Computed values

Compound & Symmetry & System & Theory & Remark & Result \\
\hline
surface reaction SiH$_4$* → SiH$_3$* + H* on silicon-terminated NbSi$_2$(10$\bar{1}$2) precovered with 7.8 CH$_3$O/nm² & - & cell cross-section 1.53 nm^2 & harmonic transition-state theory on optB88-vdW//rev-vdW-DF2 & the same calculation in rev-vdW-DF2 missed its lab check on clean surfaces' barriers; the surface itself rearranges; an adsorbed state may be short-lived; it may split as it lands; the layer rearranges into a higher form than its reference, and a lower one may exist; no saddle was found on the path & log10(k$_f$/s⁻¹) at 200 °C 2.0; log10(k$_f$/s⁻¹) at 300 °C 3.3; log10(k$_f$/s⁻¹) at 400 °C 4.3 \\
Si-O bond breaking by H$_3$PO$_4$(aq) in SiO$_2$ modeled as a Si(OH)$_2$F-OSiH$_3$ cluster & - & microsolvated by 4 extra waters, 1 mol/L etchant, associative route & B3LYP-D4/C-PCM & this method missed its lab check & Gibbs free energy increase at 25 °C between the two points that define the ωB97M-V barrier 55.7 kJ mol⁻¹ \\
aqueous-phase reaction in which the HO$_2$⁻ anion oxidizes the Si-H bond of a SiH(SiH$_3$)$_2$-H cluster used to model silicon & - & multistep oxidation in 1 M etchant with 2 extra explicit solvent waters & PBE0-D3(BJ)/SMD//B3LYP-D4 & this method missed its lab check; the change with temperature is unreliable & log10 of the Eyring rate constant per bond (s⁻¹) at 80 °C and 1 M etchant 0.7 \\
the gas-phase ion-pair formation e⁻ + WOCl4(thf) → WCl4(thf)⁺ + O⁻ + e⁻ & - & thf: tetrahydrofuran & PBE0-D3(BJ)//ωB97X-D3(BJ) & not checked against measurements & E$_{th}$ (thermochemical, 0 K) 11.60 eV \\
the gas-phase protolysis BCl3 + CH3SH → BCl2SCH3 + HCl & - & - & ωB97M-V//ωB97X-D3(BJ) & - & Δ$_r$H(298 K) -3.3 kJ mol⁻¹; Gibbs free energy of reaction at 100 °C and 1 bar 0.9 kJ mol⁻¹; Gibbs free energy of reaction at 200 °C and 1 bar 2.1 kJ mol⁻¹; Gibbs free energy of reaction at 300 °C and 1 bar 3.1 kJ mol⁻¹; Gibbs free energy of reaction at 400 °C and 1 bar 4.1 kJ mol⁻¹ \\
scission of surface-bound RhCl(PF3)2 into surface-bound RhCl(PF3) and PF3 on Rh(211) predosed with Cl to 5.6 atoms/nm² & - & 1.78 nm² cell & harmonic transition-state theory on RPBE//rev-vdW-DF2 & a bond is so stretched that an adsorbate may be little more than its pieces; an adsorbed state may be short-lived; it may split as it lands; may be too fast, as any rise to the separated fragments isn't counted & log10(k$_f$/s⁻¹) at 200 °C 11.6; log10(k$_f$/s⁻¹) at 300 °C 11.7; log10(k$_f$/s⁻¹) at 400 °C 11.7 \\
Si–N bond-breaking reaction of SiH(OH)$_2$-NHSiH$_3$ (a cluster representing silicon nitride) with HF and HCl in water & - & associative mechanism, 3 additional explicit waters, preformed etchant complex at 1 mol/L & ωB97M-V/C-PCM//B3LYP-D4 & this method missed its lab check; the change with temperature is unreliable; ωB97M-V's Si-N barriers are far below those from measured etch rates & log10 of the reaction rate per bond in 1/s from the Eyring equation at 80 °C with the preassociated etchant complex at 1 M 8.7 \\
rhombohedral LaAlO3 & R-3c & Co on Al's site, charge 0, atom: O with 1 Al at 1.92 Å, 1 Co at 1.92 Å and 4 La at 2.48 to 2.87 Å, 1.9 Å from the defect & HSE06 ΔSCF on r2SCAN geometries & such values missed their lab check & O 1s BE shift vs. pristine crystal 0.00 eV \\